Calculated properties

- C1 Si6 Sn1 (P1, triclinic), neutral carbon vacancy defect, 32-atom cell, from the pure elements: DFT (PBEsol) formation energy E_f -0.88 eV
- Ga1 In1 Mn2 O6 (R3, rhombohedral), neutral indium-on-manganese antisite defect (site 1 of 2), 40-atom cell, from the pure elements: hybrid DFT (HSE06) (remark: doubtful: it includes the strain energy of another functional's geometry) formation energy E_f 1.66 eV
- LiNi2IO6 (R3), neutral Ni vacancy (site 1 of 2), 40-atom cell, from the pure elements: DFT (r2SCAN) formation energy E_f 4.13 eV
- Hg2Zn4S5Se (P3m1), neutral S-on-Hg antisite (site 1 of 2), 36-atom cell, from the pure elements: DFT (LDA) (remark: doubtful: it includes the strain energy of another functional's geometry) formation energy E_f 1.74 eV
- Ge1 Pt7 (Fm-3m, cubic), neutral platinum vacancy defect (next to 2 Ge and 10 Pt), 32-atom cell, Ge-rich: vdW-DF-cx (remark: doubtful: it includes the strain energy of another functional's geometry) formation energy E_f 1.03 eV
- In1 La2 Rh4 Sn3 (P-4m2, tetragonal), neutral indium-on-tin antisite defect (5-fold site), 30-atom cell, from the pure elements: hybrid DFT (HSE06) (remark: doubtful: it includes the strain energy of another functional's geometry) formation energy E_f 0.64 eV
- Co2 Rh7 (P-31m, trigonal), neutral rhodium vacancy defect (next to 2 Co and 10 Rh), 27-atom cell, Rh-rich: PET-OMat-S (machine-learned potential) (remark: not the ground state) formation energy E_f 1.92 eV
- Ga2 Mg1 Zr1 (P4/mmm, tetragonal), neutral zirconium-on-magnesium antisite defect, 32-atom cell, from the pure elements: r²SCAN+D3(BJ)-ATM formation energy E_f 0.23 eV